{"compound": "bare Ta(110)", "system": "surface Ta atom (bonded to H and 10 Ta, and to C and Al of the adsorbate; 0.1 Å above the adsorbate-free surface's top heavy atom) beside reacted AlMe3 (split into C2H5Al (on Ta), H (on Ta) and CH3 (on Ta)), coverage 0.81 per nm²", "method": "r2SCAN+rVV10", "remark": "other products may be lower", "bond length d(Ta-H) [Å]": 2.04, "length of the shortest tantalum–tantalum bond [Å]": 2.84, "largest bonded Ta–Ta distance [Å]": 3.35, "length of the Ta-C bond to the adsorbed species [Å]": 2.49, "length of the Ta-Al bond to the adsorbed species [Å]": 2.86}